HSE06 predicts that an Au dopant on a Hf site in monoclinic hafnia (space group P21/c) (charge +2, spin 1/2, about C1 symmetry, nucleus: O with 1 Au at 2.07 Å and 3 Hf at 2.23 to 2.54 Å, 2.55 Å from the atom with the most spin) has an isotropic ¹⁷O hyperfine constant A_iso of -11.7 MHz, an anisotropic part b of the ¹⁷O hyperfine interaction (A∥ = a_iso + 2b) of -9.48 MHz, a ¹⁷O quadrupole coupling constant of -8.15 MHz, an asymmetry parameter of the electric-field-gradient (EFG) tensor of 0.21, a local spin population from Voronoi analysis of 0.055 electrons and a Ns↑ − Ns↓ in the atom's PAW sphere of 0.002 electrons.

ωB97X-D3(BJ) gives In(CH3)3 + N2H4 → In(NH2NH)(CH3)2 + CH4 (gas-phase protonolysis) a ΔSr(T = 298 K, P = 1 bar) of -30.5 J/(mol K) and a zero-point energy correction to the reaction enthalpy of -2.0 kJ/mol.

r2SCAN predicts that an O atom (neighbours Ga at 1.82 Å (which has 4 O), Zn at 1.98 Å (4 O), In at 2.04 Å (5 O); 2.95 Å from the defect) at interstitial H (charge -1; as H on metal; nearest metals In at 1.8 Å, Ga at 2.8 Å, In at 3.1 Å, In at 3.1 Å and Zn at 3.2 Å) in a-InGaZnO4 at a low density of 4.75 g/cm³ (remark: such values missed their lab check; a learned potential made the glass; usually not the lowest form at this charge) has a C_Q(¹⁷O) of 3.90 MHz and an EFG tensor asymmetry of 0.85.

r²SCAN-D4//ωB97X-D3(BJ) predicts that the gas-phase dissociative ionization e⁻ + IrCp(CO)(PH3) → Ir(CO)(PH3) + Cp⁺ + 2 e⁻ (remark: not checked against measurements) has a thermodynamic threshold energy at 0 K of 12.02 eV.

RPBE//r²SCAN+rVV10 predicts that the reaction SiH3Cl(g) → SiH3* + Cl* (dissociative adsorption) at two bonded surface atoms (bare Ge and bare Ge) on Ge(110) surface with all other surface sites capped by H (surface cell area 1.36 nm²) (remark: r2SCAN+rVV10 missed its lab check on barriers) has a ΔE‡ (from the adsorbed state) of 0.61 eV, an energy of the transition state above the separated reactants of 0.82 eV, an Ea,rev of 1.43 eV and an energetic span of the reaction path (largest rise from any state to a later one) of 0.82 eV.

PBEsol on r²SCAN+rVV10 geometries gives a (10-10) slab in vacuum with 6 cation layers cleaved from bulk wurtzite AlN (space group P6_3mc) (3×2 in-plane supercell, unpassivated) (remark: not checked against measurements) an E_surf (mean of both faces) of 2.35 J/m2, an excess energy over wurtzite bulk (P63mc) of 377.6 meV per cation and an absolute value of the vacuum-level discontinuity across the film of 0.00 eV.

r2SCAN predicts that an O atom (bonded to 3 In and 1 Ga; 2.33 Å from the defect) at an O vacancy (charge +2; the missing O was bonded to 1 In and 3 Ga; nearest metals In at 2.0 Å, Ga at 2.3 Å, Ga at 2.5 Å, Ga at 2.6 Å and Ga at 2.9 Å) in a-InGaO (In:Ga = 1:1) (remark: such values missed their lab check; a learned potential made the glass) has a C_Q(¹⁷O) of 2.90 MHz and an EFG tensor asymmetry of 0.68.

RPBE on rescaled r²SCAN geometries predicts that a free-standing 0.98 nm diameter [110] nanowire of RhAl (space group Pm-3m) (24 atoms per repeat, as Al12Rh12) has a DOS at EF of 0.348 states/(eV atom).

r²SCAN+rVV10 gives a single Pd atom on a free-standing 1H-MoS2 sheet one layer thick, with one S vacancy on its upper face, stretched 2% biaxially (transition state for permeation through the layer) a z − z_mid, with z_mid the mid-plane of the sheet of -1.22 angstrom, a q_Bader(Pd) of -0.05 e, a Hirshfeld spin population of Pd, N↑ − N↓ of 0.07 Bohr magnetons, a total magnetization of 0 Bohr magnetons, a minimum Pd–S distance of 2.22 angstrom and a minimum Pd–Mo distance of 2.43 angstrom.

PW6B95-D3(BJ)//ωB97X-D3(BJ) gives the addition channel of the gas-phase MoO2I2 + SiH4 reaction leading to MoH(O)(SiH3O)I2 (remark: not checked against measurements) a ΔH of reaction at 298 K of -61.4 kJ/mol.

scalar-relativistic r²SCAN gives an isolated S⁰–Tc⁰ atom pair (lowest-lying state found, central collision (b = 0), energy in the centre-of-mass frame) (remark: not checked against measurements; r2SCAN's free Tc atom has a configuration that isn't the lowest in CCSD(T)) a minimum internuclear distance at a collision energy of 1 eV of 1.633 angstrom, a minimum internuclear distance at a collision energy of 3 eV of 1.576 angstrom, a minimum internuclear distance at a collision energy of 10 eV of 1.441 angstrom, a minimum internuclear distance at a collision energy of 30 eV of 1.256 angstrom and a minimum internuclear distance at a collision energy of 100 eV of 1.010 angstrom.

RPBE gives C at the asymmetric 35.4° grain boundary (1 -4 1)/(-11 -4 5) (Σ27) in fcc Cu (lowest-lying configuration found, 2.46 solute atoms nm⁻²) (remark: not checked against measurements; the solute changed the boundary's structure) a per-solute average segregation energy vs. the ground-state site in bulk Cu, negative if bound of -1.09 eV.